With r²SCAN on HSE06 geometries, we obtain for N on O's site next to Y on Hf's site in monoclinic HfO2 in P21/c (charge -1, spin 1/2, on the O site with 4 Hf at a mean 2.20 Å, about C1 symmetry, nucleus: O with 4 Hf at 2.12 to 2.30 Å, 2.6 Å from the atom with the most spin) (remark: this charge is never the stable one) a C_Q(¹⁷O) of -0.79 MHz and an atomic spin population (Voronoi partitioning) of 0.034 electrons.